First-principles data

compound	space group	case	theory	remark	result	observed
GaAl₃As₃Sb	R3m	-	r²SCAN+D3(BJ)	-	hole effective mass (harmonic mean over directions) 0.210 m0	-
CuTl2PSe2	I-4m2	-	GGA-PBEsol	metallic, and in good metals electrons carry most of the heat; the lattice part leaves out scattering by electrons, so may be too high	lowest q = 0 optical phonon frequency ν_opt (minus sign if imaginary) 32.20 1/cm; average lattice thermal conductivity at 300 K 5.458 W/(m K); lattice thermal conductivity perpendicular to the c axis at 300 K 6.149 W/(m K); κl,avg (300 K, no isotope scattering) 5.484 W/(m K)	-
V₂W₂CN	I-4m2	-	r2SCAN meta-GGA	-	E_f -0.42 eV per atom	-
In4AlGaN6	Pm	-	r2SCAN meta-GGA	-	mean atomic volume 13.9 Å³/atom	-
GaAl2As2Bi	Cm	-	GGA-PBEsol	-	E_f -0.19 eV per atom	-
Mo2RhIr	Pmmm	-	HSE06 hybrid DFT	doubtful: it includes the strain energy of another functional's geometry	E_f -0.30 eV per atom	-
Ga₄NP₂As	Amm2	-	GFN1-xTB (tight binding)	-	mean atomic volume 20.5 Å³/atom	-
BaLuO2Cl	P4mm	-	PET-MAD-S 1.6+D3(BJ) (machine-learned potential)	-	elastic stiffness c44 12.43 GPa; Voigt-Reuss-Hill Poisson ratio ν_VRH 0.327; longitudinal sound velocity vl (polycrystalline) 3.738 km s⁻¹; vt (polycrystal) 1.895 km s⁻¹; θD from elastic constants 225.8 K	-
Cs2NaCdF6	Fm-3m	+2.4% biaxial strain in the (001) plane	r2SCAN meta-GGA	-	mass per unit volume 4.681 g/cc; mean NN distance 2.365 Å; shortest Cs–neighbor distance in the first coordination shell 3.167 Å; longest Cs bond length in the first coordination shell 3.229 Å; strain component in the direction normal to (001) -1.685 %	-
L21 FeCo₂Ga	-	uniaxial strain ∥ [111]: +1.5%, transverse dimensions constant	rSCAN	-	magnetization M 1.30 μ_B/atom	unstrained FeCo2Ga (Fm-3m): saturation moment per atom = 1.29 μB
HgZnSTe	I2₁2₁2₁	-	r2SCAN meta-GGA	-	lowest q = 0 optical phonon frequency ν_opt (minus sign if imaginary) 31.48 1/cm; average lattice thermal conductivity at 300 K 1.359 W/(m K); κl,avg (300 K, no isotope scattering) 1.370 W/(m K)	-
Sc₄PAsBi₂	P2/m	-	r²SCAN+SOC	-	mean atomic volume 23.0 Å³/atom	-